monoclinic Ba3MoO6 (C2/m), biaxially strained by -1% in the (010) plane; PBE0+SOC; calculated smallest direct gap 4.498 eV
tetragonal Cs2GeF2Cl4 (I4/mmm), +3% equibiaxial strain in (001), other strain components zero; HSE; calculated smallest direct gap 4.707 eV
rhombohedral MgAcGeBr (R-3m); RS-DDH; calculated smallest direct gap 1.783 eV
hexagonal NaAlPH (P6_3mc); DD-RSH-CAM; calculated smallest direct gap 4.221 eV
tetragonal K2GaH5 (P4/mmm); evGW@r2SCAN; calculated smallest direct gap 4.356 eV
rhombohedral In2O3 (R-3); DD-r2SCANH; calculated smallest direct gap 3.723 eV [measured: In2O3 (cubic, Ia-3): band gap 2.8 eV]
tetragonal CsBe4As3 (P4/mmm); evGW0@r2SCAN; calculated smallest direct gap 1.497 eV
monoclinic K2GeBr4 (C2/m), biaxially strained by -1% in the (001) plane; HSE; calculated smallest direct gap 3.418 eV
rhombohedral AuRhS2 (R-3m); r²SCAN; calculated smallest direct gap 1.381 eV
rhombohedral Ag2SnTeO6 (R3); RS-DDH+SOC; calculated smallest direct gap 2.442 eV
cubic Mg2Si, biaxially strained by +2% in the (111) plane; TM (remark: doubtful: the gap is so narrow that the bands may be crossed or inverted); calculated smallest direct gap 1.830 eV [measured: unstrained Mg2Si (Fm-3m): smallest direct gap 2.17 eV]
rhombohedral ordered Al0.5Ga0.5N (R3m), biaxially strained by -1.6% in the (0001) plane; r²SCAN; calculated smallest direct gap 3.148 eV
thortveitite-type Sc2Ge2O7, biaxially strained by -0.75% in the (100) plane; HSE; calculated smallest direct gap 6.425 eV; energy relative to the unstrained cell 0.931 meV/atom; mean in-plane stress, positive in tension -1.601 GPa
Sc3InGa2N6 (P3m1), on the lattice of Sc3InAl2N6; HISS; calculated smallest direct gap 2.640 eV
monoclinic AgCuO2 (C2/m); HSEsol+SOC (remark: doubtful); calculated smallest direct gap 0.932 eV
Cu3Al3SiSe8 (P-4); evGW@r2SCAN; calculated smallest direct gap 2.581 eV